First-principles data

| compound | symmetry | method | result |
|---|---|---|---|
| PtIr4CeSi2 | Immm, no. 71 | DFT-r2SCAN | density 15.07 g/cm³; energy above competing phases 19 meV/atom; cohesive energy 6.74 eV/atom; states at Fermi level 0.53 per eV per atom |
| uranyl selenite | P21/m, no. 11 | r2SCAN+rVV10 | calculated least direct gap 2.43 eV |